First-principles data

r2SCAN+rVV10//rev-vdW-DF2 gives the elementary step *Al(CH3CH(CH2)CH3)2F → *Al(CH3CH(CH2)CH3)F + *CH3CH(CH2)CH3 over the Al–Co-terminated CoAl (110) facet (remark: this method puts whole depositions too far uphill; the slab's lower magnetic state isn't used) a reaction energy (each species adsorbed separately) of -0.41 eV.
rev-vdW-DF2 predicts that the CH3N(CH2)CH3* + O* → CH3N(CH)CH3* + OH* step on the (110) surface of W (remark: not checked against measurements) has a reaction energy (each species adsorbed separately) of 0.79 eV.
LC-ωPBE-D3(BJ)/SMD//B3LYP-D4 predicts that aqueous Si-Ge scission with HF as the etching species (SiF3-GeH3 cluster for SiGe) (3 further explicit waters, etchant at 1 mol/L, associative path) (remark: this method missed its lab check; a lower path may exist; ωB97M-V's barriers for Ge and SiGe are far above those from measured etch rates) has a Gibbs energy barrier at 25 °C (largest rise from the reactants or any minimum reached first) of 108.8 kJ/mol and a log10 of the Eyring rate per bond in s⁻¹ (25 °C, 1 mol/L of etchant) of -6.3.
r2SCAN+rVV10 gives MeOH adsorbed on bare α-quartz SiO2(0001), closed by siloxane bridges (coverage 0.70 per nm², intact) a shortest nonbonded distance from adsorbate H to surface O of 2.33 Å, a largest change in C-O bond length on adsorption of -0.004 Å, a largest change in C-H bond length on adsorption of 0.002 Å and a largest change in O-H bond length on adsorption of 0.001 Å.
DFT (r2SCAN) gives the BCC Mo asymmetric tilt GB (Σ3, GB planes (77-8)/(-1-14), tilt axis [1-10]) a radius of the largest interstitial hole, to the nearest nucleus of 2.08 Å.
HSE06 (relaxed in HSE06) gives one hydrogen atom at an oxygen vacancy site in amorphous InGaZnO4 with a low density of 4.75 g/cm³ (remark: a learned potential made the glass; not checked against measurements) a standard deviation over sites of the reaction energy per H of filling the vacancy from H2 gas (charge 0 when empty and +1 when filled, Fermi level at the conduction band minimum) of 0.47 eV and a standard deviation over sites of the reaction energy per H of filling the vacancy from H2 gas (charge +2 when empty and +1 when filled, Fermi level at the conduction band minimum) of 0.44 eV.
r2SCAN+rVV10 predicts that a free-standing (100) film of 6 cation layers cut from brookite (Pbca) TiO2 (indexed on a 9.2 × 5.4 × 5.1 Å cell, at -2% biaxial strain, bare) (remark: not checked against measurements) has a mean bond length in cation layer 1 (counted from the surface, mean of both faces) of 1.851 Å, a mean bond length in cation layer 2 (counted from the surface, mean of both faces) of 1.931 Å and a mean bond length in cation layer 3 (counted from the surface, mean of both faces) of 1.934 Å.
rev-vdW-DF2 gives adsorbed CHCHCCCHCHCC on Al/Ir-terminated IrAl(110) a shortest bond from adsorbate C to surface Ir of 1.92 Å, a shortest bond from adsorbate C to surface Al of 2.15 Å and a longest C-C bond length within the adsorbate of 1.47 Å.
r2SCAN+rVV10 gives a freestanding (001)-oriented HfO2 thin film 6 cation layers thick, cut from the ferroelectric orthorhombic Pca2_1 phase (polar axis c, at +1.5% biaxial strain, with 1 × (OH⁻ added on the positive face and H⁺ added on the negative face) per 27 Å² cell) (remark: not checked against measurements) a mean bond length in cation layer 1 (counted from the polarization's positive face) of 2.083 Å, a mean bond length in cation layer 2 (counted from the polarization's positive face) of 2.147 Å, a mean bond length in cation layer 3 (counted from the polarization's positive face) of 2.144 Å, a mean bond length in cation layer 4 (counted from the polarization's positive face) of 2.144 Å, a mean bond length in cation layer 5 (counted from the polarization's positive face) of 2.142 Å and a mean bond length in cation layer 6 (counted from the polarization's positive face) of 2.105 Å.
RPBE//rev-vdW-DF2 gives NH2* → NH* + H* on Rh(211) an activation barrier from the adsorbed reactant of 1.44 eV.
LAK on r2SCAN geometries predicts that an O atom (bonded to 3 In; 3.25 Å from the defect) at an O vacancy holding one H (charge -1; as H on metal; the missing O was bonded to 4 In; nearest metals Ga at 1.7 Å, In at 1.7 Å, In at 1.8 Å, In at 3.2 Å and Zn at 3.6 Å) in a-InGaZnO (In:Ga:Zn = 4:1:1) (remark: such values missed their lab check; a learned potential made the glass; it may ionize in a larger cell; metals trap two of the electrons, and in HSE06 such forms are almost never as stable as charge +1) has a quadrupole coupling C_Q of ¹⁷O of 4.62 MHz.
r2SCAN+rVV10 predicts that the reaction Si-O + H2O → Si-OH + H-O of one molecule with one Si-O bond in La2Si2O7 in non-crystalline form (at one 1.61 Å bond picked for a low transition state, with the attacked Si bonded to 4 O, and the leaving O to 1 Si and 2 La at angles of 115° and 144° to the bond) (remark: barely checked against measurements; a learned potential made the glass; other bonds change too; probably about 0.2 eV too low, to judge by coupled cluster on molecules; the search is unsure in glasses with a metal; the highest of 2 saddles; the attacked bond doesn't fully break) has a transition-state energy (relative to the free gas and the empty glass) of 0.00 eV.
PBE0-D3(BJ) gives gaseous BCl3(NCMe) (NCMe: acetonitrile) a B-Cl distance (centre to ligand) of 1.823 Å, a B-N distance (centre to ligand) of 1.577 Å, an intrinsic atomic orbital charge on the central B of 0.14 e and a Bader charge on the central B of 2.08 e.
LC-ωPBE-D3(BJ)/SMD//B3LYP-D4 predicts that the aqueous cleavage of the Si-C bond of SiF3-CH(SiH3)2 (a cluster model of SiC or SiCO) by HF (3 further explicit waters, etchant at 1 mol/L, associative path) (remark: this method missed its lab check) has a Gibbs energy barrier at 25 °C (largest rise from the reactants or any minimum reached first) of 148.8 kJ/mol and a log10 of the Eyring rate per bond in s⁻¹ (25 °C, 1 mol/L of etchant) of -13.3.
DLPNO-CCSD(T)/CBS//B3LYP-D4 plus ωB97M-V/SMD solvation predicts that the aqueous reaction H2O + H14OSi9 (SMILES O[Si]12[SiH2][SiH]3[SiH2][SiH]([SiH2][SiH]1[SiH2]3)[SiH2]2) → H16O2Si9 (SMILES O[Si]1(O)[SiH2][SiH]2[SiH2][SiH2][SiH2][SiH]([SiH2]2)[SiH2]1) (undissociated molecules at 1 mol/L in pure water, no explicit solvent) (remark: checked against only a few measurements) has a Gibbs energy of reaction at 25 °C of -66.1 kJ/mol.
DFT (r2SCAN) gives interstitial C at the coincidence interface of B20 CoSi(001) with Ru(0001) (most stable interstitial site, one solute atom per 0.96 nm², matched at 5:15 surface cells, rotated by 11.6°, Ru strained by 2.5% and -1.4%) (remark: not checked against measurements; an idealized interface, with no sites tried inside the Ru; the host has moments that may be an artifact; the interface was relaxed in a higher electronic state) a segregation energy from an interstitial site in bulk CoSi (negative if bound) of -3.33 eV.
r2SCAN+rVV10 gives one HCl molecule on free-standing monolayer h-BN with a ten-atom hole (two fused rings) whose 8 rim atoms each carry one H (the relaxed defect's two sides differ, and one is called the upper, at the transition state for passing through) (remark: within the noise) a harmonic wavenumber of the guest with the sheet held still (5th highest mode) of 79 cm-1 and an imaginary wavenumber along the path with the sheet held still of 79 cm-1.
HISS gives the O2 interstitial in amorphous Ga-Zn oxide with a cation ratio of Ga:Zn = 1:1 (at a site beside a void where it rests at charge 0 as a triplet O2 molecule, with O bonded to no metal, and O bonded to Zn at 2.39 Å) (remark: a learned potential made the glass; not checked against measurements, and a related check on crystals missed; one site in one model) a transition level below conduction band (0/-2) of 1.28 eV, a transition level below conduction band (0/-1) of 1.64 eV and a transition level below conduction band (-1/-2) of 0.93 eV.
PBEsol on r2SCAN geometries predicts that glide on (111) with slip vector 1/2[1-10] in SiC (F-43m) (in the shuffle set, with 2×10²⁰ free holes per cm³) (remark: not checked against measurements) has a unstable stacking fault energy (relaxed only along the normal) of 3699 mJ/m².
PBEsol (partly with r2SCAN force constants) + T-matrix and Boltzmann transport predicts that a Hf atom occupying a Si lattice site in zinc blende Ge0.5Si0.5 (ordered model, neutral, 1e20 defects/cm³) (remark: the same calculation in r2SCAN missed its lab check; from a small supercell, whose images affect the defect strongly; the real, disordered material conducts heat much less well) has a reduction of the lattice thermal conductivity at 300 K of 74 % and an added thermal resistivity at 300 K of 27 m K/kW.
r2SCAN+rVV10 gives B-doped, O-deficient tetragonal ZrO2 (P42/nmc) with B on 6.25% of cation sites and compensating vacancies on 1.56% of O sites (stress-free, one quasi-random Zr30B2O63 cell) (remark: this method missed its lab check; the tetragonal cell is distorted, and is tetragonal only on average) a mean static permittivity (at fixed strain) of 29.9, a lowest principal static permittivity (at fixed strain) of 26.1, a middle principal static permittivity (at fixed strain) of 29.7 and a highest principal static permittivity (at fixed strain) of 34.0.
DFT (PBEsol) predicts that randomly placed C atoms on Si sites in CoSi2 (Fm-3m) (2.9 per 100 lattice sites, or 4% of the Si sites) (remark: many defects may have changed form on relaxing) has a root-mean-square displacement of the atoms from their lattice sites of 0.21 Å and a largest principal strain against the perfect crystal at equal volume (in any cell, uncertain by up to 2 points) of 1.1 %.
DFT (r2SCAN) gives AlN (wurtzite), Yb content 25% of cation sites (stress-free, one quasi-random Al36Yb12N48 cell) a static permittivity perpendicular to c (at fixed strain) of 9.14 and a static permittivity along c (at fixed strain) of 11.72.
RPBE predicts that an N-Ga3 dangling bond near the polar GaN/SiO2 interfaces (1.0 Å into the GaN from interface 2, the N face, (000-1), of GaN against SiO2, total charge 0, reaction: among the atoms of N-H + H′2, a step that breaks H-H and forms N-H and Si-H) (remark: one path at one site in one model; a more direct path may be much lower; not checked against measurements) has an energy of the transition state relative to the neutral passivated site alone and H2 in the gas of 2.68 eV.